When the K-Li-Pt compound KLiPt (space group P4/nmm) is calculated with HSE, the computed E<sub>g</sub>^dir is 1.24 eV. When the (0001) facet of Ni-In-Ga compound Ni<sub>2</sub>In<sub>2</sub>Ga (space group P-3m1) (treated as non-magnetic) is calculated with r²SCAN, the E<sub>surf</sub> is 1.11 J/m². When YBi<sub>2</sub>O<sub>4</sub>I (space group P4/mmm) is calculated with r2SCAN+D4, the mass per unit volume is 7.92 g cm⁻³ and the energy relative to the most stable decomposition products is -63 meV/atom. We ran r²SCAN on ScSF (space group P4/nmm) and found that its total magnetic moment per atom is 0.00 Bohr magnetons per atom. When LaNiGa2 (space group Cmmm) is calculated with r²SCAN, the volume is 19.7 Å³/atom. We ran r2SCAN+rVV10 on OsTeS (space group P2<sub>1</sub>3) and found that its mass per unit volume is 10.56 g cm⁻³, its energy relative to the most stable decomposition products is 82 meV/atom and its cohesive energy E<sub>c</sub> is 4.98 eV/atom. When SbO(PO<sub>4</sub>) (space group C2/c) is calculated with DFT-LDA, the mass per unit volume is 4.53 g cm⁻³. When the barium nickel bromide Ba<sub>2</sub>Ni<sub>2</sub>Br (space group P-6m2) is calculated with r²SCAN, the particle elongation (Gibbs–Wulff construction) is 1, the flatness of the crystal's equilibrium form is 1.3, the weighted surface energy of the Wulff shape is 0.51 J/m², the E<sub>f</sub> of a 5 nm nanoparticle is -0.657 eV/atom, the Wulff crystal sphericity is 0.96 and the area fraction of {0001} facets in the Wulff shape is 20 %.